Calculated properties

| crystal | symmetry | case | functional | remark | result |
|---|---|---|---|---|---|
| dried amorphous SiO₂ surface with strained, exposed Si and a free OH density of 1.4 nm⁻² | - | C atom (in C9H17N2Zr; bonded to H, 2 C and Zr; one of 5 alike) of reacted ZrCp(NMe2)3 (split into C9H17N2Zr (on O) and C2H6N (on Si)), surface coverage 0.69 nm⁻² | r²SCAN+rVV10 | one small patch, and a learned potential made the glass; the surface is metastable, as it has a lower form; other products may be lower | length of the C–H bond 1.08 Å; shortest C–C bond 1.41 Å; longest C-C bond distance 1.42 Å; length of the C–Zr bond 2.58 Å; height h above the top non-H atom of the adsorbate-free slab 2.2 Å |
| gas-phase reaction SiMe(OMe)3 + HF → SiMeF(OMe)2 + MeOH | - | - | PBE0-D3(BJ) | not checked against measurements | reaction enthalpy change, ΔH_rxn (298 K) -41.6 kJ/mol; reaction entropy at a temperature of 298 K and a pressure of 1 bar 22 J/(mol K) |
| polar orthorhombic (Pca21) ZrO2 with Al on 6.25% of the cation sites and compensating vacancies on 1.56% of the O sites | - | (111) film at 0% biaxial strain, one quasi-random Zr30Al2O63 cell, single domain, axis 1 the long one and 3 along the polarization as counted from fluorite | PBEsol | not checked against measurements; functionals disagree widely | piezoelectric tensor component e33 -1.61 C/m2 |
| isolated neutral H–O atom pair | - | pair potential normalized to the Coulomb repulsion of the bare nuclei, lowest electronic state obtained | scalar-relativistic r²SCAN | not checked against measurements | screening function at an interatomic distance of 0.25 Å 0.319; screening function at an interatomic distance of 0.3 Å 0.250; screening function at an interatomic distance of 0.35 Å 0.192; screening function at an interatomic distance of 0.4 Å 0.144; screening function at an interatomic distance of 0.45 Å 0.104; screening function at an interatomic distance of 0.5 Å 0.0713 |
| W(110) (clean surface) | - | reaction Ta(NtBu)(NMe2)3 → C10H26N4Ta* + H* (by C-H scission; Ta(NtBu)(NMe2)3 = (tert-butylimido)tris(dimethylamido)tantalum) at a full inhibitor layer of butanethiol (bound by BuSH → C4H9* + S* + ½ H2; 2.7 per nm²), less one molecule per cell,, 1.48 nm² slab cell, gas phase at 10 Pa | transition-state theory on optB88-vdW//r²SCAN+rVV10 | not checked against measurements; an unconfirmed saddle; assumes that the H is carried off; the inhibitors move aside, over an unknown barrier; with estimated vibrations | log₁₀ of the net reaction rate per surface site (s⁻¹) at 150 °C, side reactions ignored -3.0; log₁₀ of the net reaction rate per surface site (s⁻¹) at 250 °C, side reactions ignored -3.7; log₁₀ of the net reaction rate per surface site (s⁻¹) at 350 °C, side reactions ignored -4.2 |
| orthorhombic PdSi | - | relaxed using the r2SCAN functional, b the shortest axis and c the longest | LAK | - | ballistic conductance per unit area across the (001) plane 0.462 ×10¹⁵ S/m²; ballistic conductance per unit area across the (100) plane 0.620 ×10¹⁵ S/m²; ballistic conductance per unit area across the (010) plane 0.498 ×10¹⁵ S/m²; ballistic conductance per unit area across the (110) plane 0.545 ×10¹⁵ S/m²; ballistic conductance per unit area across the (101) plane 0.588 ×10¹⁵ S/m²; ballistic conductance per unit area across the (011) plane 0.505 ×10¹⁵ S/m² |
| gas-phase dissociative electron attachment e⁻ + Hacnac → CH3C(O)CHC(CH3)NH + CH3⁻ | - | parent molecule: 4-methylamino-3-penten-2-one | PBE0-D3(BJ)//ωB97X-D3(BJ) | not checked against measurements | thermochemical threshold at 0 K 3.45 eV |
| thermal ALD of Al3Ta on Al-terminated Al3Ta(110) from Ta((CH3)3CN)(N(CH3)2)3, then Al(N(CH3)2)3, then H2 | - | doses: 10 Pa for 2 s then 100 Pa for 10 s then 100 Pa for 10 s, with 5 s purges | a mean-field microkinetic model on rev-vdW-DF2 (worse than guessing on published processes) | this model missed its lab check; growth from the precursor alone may be false; the model has no sink for the precursor's carbon, so any that stays limits growth; saturation is unsure, as dense layers rebuild the surface; no growth of Al3Ta, with solid TaC favoured; that may be false, as this functional puts deposition too far uphill | net Al deposition per ALD cycle at 100 °C 0.00 atoms/nm²; net Ta deposition per ALD cycle at 100 °C 0.00 atoms/nm² |
| gas-phase dissociative ionization e⁻ + Rh(hfac)(cod) → Rh(cod) + hfac⁺ (rearranged) + 2 e⁻ | - | cod: 1,5-cyclooctadiene, hfac: hexafluoroacetylacetonato | B2GP-PLYP-D3(BJ)//ωB97X-D3(BJ) | not checked against measurements | thermochemical threshold at 0 K 14.94 eV |
| SiMe3F adsorbed on bare RuAl(110) | - | adsorbed without dissociation, 1.00/nm² | rev-vdW-DF2 | the same calculation in r2SCAN+rVV10 missed its lab check; at best metastable, as a reacted form is lower in r2SCAN+rVV10 | ΔE_ads (negative means binding) -0.50 eV |
| W(110) (clean) vs. a-SiO₂ (4.1 OH nm⁻²) | - | initial uptake of trichloro(cyclopentadienyl)hafnium after the inhibitor acetic acid (100 Pa; a full layer wherever it stays), precursor partial pressure 10 Pa | transition-state theory on r²SCAN+rVV10 (no better than guessing on published processes) | this method missed its lab check on sticking probabilities; first steps on ideal surfaces, not a film's selectivity; one patch of a glass that a learned potential made; the limits are for a further step that takes 1 s or no time; the slab has a lower form; this approach missed its lab check on selectivity; uptake on SiO2 may be too high; uptake on W(110) is rough | lower limit of log_10[R_uptake(W(110))/R_uptake(SiO₂)] at 150 °C -23.3; lower limit of log_10[R_uptake(W(110))/R_uptake(SiO₂)] at 250 °C -21.2; upper bound of log_10(r_W(110)/r_SiO₂), r = uptake rate, at 150 °C -16.2; upper bound of log_10(r_W(110)/r_SiO₂), r = uptake rate, at 250 °C -13.0 |
| the reactant complex of the gas-phase reaction Hf(N(CH3)2)4 + SiH(NH2)3 → HfH(N(CH3)2)3 + Si(NH2)3(N(CH3)2) | - | singlet; second reactant: a molecular model of a hydride on nitride; surface modeled: silicon nitride | ωB97X-D3(BJ) | - | molar entropy at 298 K and 1 bar referenced to the isolated reactants -250.3 J/(mol K); Hf···N separation in the shorter of the additional bonds joining the reactants 2.32 Å; MBO(Hf–N) for the shorter additional inter-reactant bond 0.48; d(Hf–N) of the longer extra bond linking the two reactants 2.45 Å; bond order (Mayer) of the longer extra hafnium–nitrogen bond joining the two reactants 0.37; sum of Hirshfeld charges on the atoms of the first reactant -0.01 e |
| H-covered Si(001)-2×1 | - | reaction SnH4(g) + H* → SnH3* + H2(g) (exchange with a surface group; the two bonds swap partners) at a surface Ge atom next to Si, 2.36 nm² cell | ωB97M-V//r²SCAN+rVV10 | not checked against measurements | energy of adsorption before reaction, with negative values for bound states -0.31 eV; reaction energy from separated reactants to separated products -0.61 eV; reaction energy from separated reactants to adsorbed products, before desorption -0.70 eV; ΔE_des of the gaseous product 0.09 eV |
| amorphous WO₃ with 4.1 OH/nm² (model of the native oxide on W) | - | reaction O-H* + Ru(EtCp)2 → O-Ru(EtCp)* + EtCpH (Ru(EtCp)2 = bis(ethylcyclopentadienyl)ruthenium) at a full inhibitor layer of bis(dimethylamino)dimethylsilane (bound by SiMe2(NMe2)2 + 2 H* → SiC4H13N* + C2H7N; 2.0 per nm²), less one molecule per cell,, 1.46 nm² surface unit cell | r²SCAN+rVV10 | not checked against measurements; from a constrained structure, not a true saddle; one patch of a glass that a learned potential made | apparent activation energy relative to the separated reactants 0.76 eV; activation energy from the adsorbed state 1.85 eV; increase in TS energy caused by the inhibitor, relative to the uninhibited surface, each at its best site 0.89 eV |
| CCHCCHCO* fragmentation step giving CHCCHC* + CO* on an Ru(0001) slab | - | - | optB88-vdW//rev-vdW-DF2 | the same calculation in rev-vdW-DF2 missed its lab check | Ea from the adsorbed reactant 0.92 eV |
| orthorhombic Si₂N₂O | Cmc2₁ | cobalt on the silicon site, ground-state configuration in each charge state | r2SCAN | the supercell may bias an open shell's anisotropy; not checked against measurements | slope of defect formation energy vs. (001) biaxial tensile strain, charge state -1, Fermi level at VBM -159 meV/%; strain derivative of the defect formation energy under uniaxial tension along [100], charge state -1, Fermi level at the VBM -92 meV/% |